DFT results

atomic Cl adsorbed on bare anatase TiO2(101), 0.86 adsorbates per nm² / rev-vdW-DF2//r2SCAN+rVV10 (remark: not checked against measurements) / adsorption energy (negative if bound): -0.72 eV / adsorption energy per half Cl₂ molecule consumed, free Cl₂ as reference: 0.69 eV
elemental silicon, Rh interstitial (Rhᵢ), total spin moment of 1 μB in the 0 charge state and 0 μB in the -1 charge state / DFT-r2SCAN (remark: such values missed their lab check) / structural relaxation energy of the q = 0 state from the atomic positions of the q = -1 state: 0.13 eV / electron–phonon coupling strength (Huang–Rhys factor) in charge state 0, from the geometry of charge state -1: 12 / 1D effective phonon energy ħΩ, charge 0, 0/-1 CCD: 11 meV / structural relaxation energy of the q = -1 state from the atomic positions of the q = 0 state: 0.03 eV / electron–phonon coupling strength (Huang–Rhys factor) in charge state -1, from the geometry of charge state 0: 3.8 / 1D effective phonon energy ħΩ, charge -1, 0/-1 CCD: 8 meV
gas-phase dissociative electron attachment e⁻ + SiH2Et2 → SiHEt2⁻ + H / CCSD(T)//ωB97X-D3(BJ) (remark: not checked against measurements) / minimum energy thermochemically required for the reaction at 0 K: 2.88 eV
clean Ge(100)-p(2×2) with buckled dimers, O atom (bonded to H and C, and to Ge of the surface) of intact adsorbed EtOH, adsorbate coverage of 0.78 per nm² / r2SCAN ΔSCF on r2SCAN+rVV10 geometries / O 1s binding energy (referenced to the vacuum level of the adsorbate-free surface, calibrated to one measured line): 538.83 eV
dissociation step *Ru(CO)₂ → *Ru(CO) + *CO on the (10-11) facet of Ru / optB88-vdW//rev-vdW-DF2 (remark: the same calculation in rev-vdW-DF2 missed its lab check) / barrier height from the adsorbed reactant to the transition state: 0.31 eV
neutral Nb atom interacting with a neutral Xe atom in vacuum, lowest-lying state found, measured from the free-atom dissociation limit / scalar-relativistic ωB97M-V (remark: not checked against measurements) / interaction energy at a separation of 2.4 Å: 1.065 eV / interaction energy at a separation of 2.6 Å: 0.317 eV / interaction energy at a separation of 2.8 Å: 0.037 eV / interaction energy at a separation of 3 Å: -0.044 eV
tetragonal (P42/nmc) HfO2 with Er on 6.25% of the cation sites and compensating vacancies on 1.56% of the O sites, clamped to the polar phase's (001) plane at 0% biaxial strain, in its own lowest orientation, one quasi-random Hf30Er2O63 cell / DFT-r2SCAN (remark: not checked against measurements; the tetragonal cell is distorted, and is tetragonal only on average) / shortest pseudocubic lattice parameter: 5.044 Å / second-longest pseudocubic lattice parameter: 5.100 Å / longest pseudocubic lattice parameter: 5.260 Å
second transition state in the aqueous cleavage of the Si-O bond of Si(CH3)(OH)2-OSi(OH)3 (a cluster model of a low-k organosilicate) by H3PO4, 3 further explicit waters, etchant at 1 mol/L, associative path; at this point: Si-O breaks and H transfer / ωB97M-V/SMD//B3LYP-D4 / bond order (Wiberg) of the Si–O linkage to the departing fragment: 0.42 / partial charge on the central Si from IAO population analysis: 1.77 e / charge of the departing O atom in the intrinsic atomic orbital basis: -0.95 e
β-trisilicon tetranitride in P6₃/m, Hf replacing Si (HfSi), total spin moment of 1 μB in the -1 charge state and 0 μB in the -2 charge state / DFT-HSE06 (remark: such energies were too low in their lab check) / vertical defect-to-conduction-band transition energy, initial charge -2: 2.35 eV / classical (Franck-Condon) emission energy for radiative hole capture at charge -2: 3.42 eV
Si-terminated (112) slab of tetragonal MoSi₂ with Zr substituted at one Si site 2.5 Å below the surface / rev-vdW-DF2 (remark: this method missed its lab check on pure metals) / substitution energy of Zr for Si relative to bulk Zr and bulk Si: 1.00 eV / segregation energy E_seg with respect to the same type of site at a depth of 4.4 Å (negative if this site is favoured): -0.22 eV
RuAl(110) slab, initially bare, with H surface coverage of 12.0 atoms per square nanometre, 1.00 nm^2 surface supercell / r2SCAN+rVV10 (remark: r2SCAN+rVV10's magnetism here may be an artefact; this method missed its lab check on level shifts) / E_vac − EF: 4.93 eV / ΔΦ relative to the unmodified surface: 0.10 eV
amorphous phase of In-Ga-Zn-O with 1:3:2 cation stoichiometry, O atom (bonded to 2 Ga and 1 Zn; 2.61 Å from the defect) at interstitial H (charge -1; as a hydroxyl; nearest metals Zn at 2.6 Å, In at 2.6 Å, In at 2.7 Å, Ga at 3.0 Å and Ga at 3.1 Å) / LAK on r2SCAN geometries (remark: such values missed their lab check; a learned potential made the glass; metals trap two of the electrons, and in HSE06 such forms are almost never as stable as charge +1) / electric quadrupole coupling constant C_Q of the O-17 nucleus: 4.83 MHz
fragmentation pathway [AlOF₂]⁺ → AlOF + [F]⁺ (gas phase) / ωB97M-V//ωB97X-D3(BJ) (remark: not checked against measurements) / energy of dissociation at 0 K: 10.36 eV
elemental tantalum in Im-3m, under uniaxial tension along [111], all other stress components relaxed / DFT-r2SCAN (remark: the structure may change to another form before the highest stress; past the first instability in r2SCAN) / lowest vibrational frequency of a small supercell strained 22.5% in tension (rigid translations removed, imaginary shown as negative): -1.11 THz / lowest vibrational frequency of a small supercell strained 25% in tension (rigid translations removed, imaginary shown as negative): -1.50 THz / lowest vibrational frequency of a small supercell strained 27.5% in tension (rigid translations removed, imaginary shown as negative): -1.69 THz / lowest vibrational frequency of a small supercell strained 32.5% in tension (rigid translations removed, imaginary shown as negative): -1.78 THz
an isolated pair of neutral N and K atoms, lowest electronic state found, relative to the separate atoms / scalar-relativistic r2SCAN (remark: not checked against measurements) / interaction energy at a separation of 0.8 Å: 71.67 eV / interaction energy at a separation of 0.9 Å: 41.01 eV / interaction energy at a separation of 1 Å: 23.91 eV / interaction energy at a separation of 1.1 Å: 14.39 eV / interaction energy at a separation of 1.2 Å: 9.053 eV / interaction energy at a separation of 1.3 Å: 5.983 eV
gas-phase reaction WOF4(py) → WOF4 + pyridine, py: pyridine / CCSD(T)//PBE0-D3(BJ) / bond strength as the dissociation enthalpy at T = 298 K: 119.9 kJ mol⁻¹